DFT results

At the PBEsol on HSE06 geometries level, Al on Si's site next to vanadium (V, which isn't a vacancy) on Si's site in 4H-SiC [P63mc] (4H polytype, charge -1, spin 1/2, on the hexagonal site of Si and the quasi-cubic site of Si, about Cs symmetry, nucleus: C with 2 Si at 1.84 Å, 1 V at 1.92 Å and 1 Al at 2.00 Å, 1.92 Å from the atom with the most spin) shows an A_iso(¹³C) of -17.5 MHz, an anisotropic ¹³C HFC A_aniso (A∥ = A_iso + 2A_aniso) of -2.12 MHz and a local spin population from Voronoi analysis of -0.014 electrons. At the hybrid DFT (HSE06) level, Ag on C's site in C [Fd-3m] (charge +2, spin 1/2, about C3v symmetry, nucleus: C with 4 C at 1.49 to 1.56 Å and 1 Ag at 2.53 Å, 1.49 Å from the atom with the most spin, mean of 3 alike) shows an A_iso(¹³C) of -20.6 MHz, an anisotropic ¹³C HFC A_aniso (A∥ = A_iso + 2A_aniso) of 1.67 MHz, a local spin population from Voronoi analysis of 0.003 electrons, a site-projected net spin of s character (PAW sphere) of -0.003 electrons and a p-orbital spin population in the atom's PAW sphere of -0.008 electrons.